Mo3Cr (Immm), -1% biaxial strain in the (001) plane
functional: r2SCAN
lattice parameter along the a axis: 3.056 angstrom
cell parameter along the b axis: 4.321 angstrom
lattice parameter c: 8.781 angstrom
mass per unit volume: 9.735 g/cm^3
average distance from each atom to its closest neighbor: 2.646 angstrom
shortest Mo–neighbor distance in the first coordination shell: 2.646 angstrom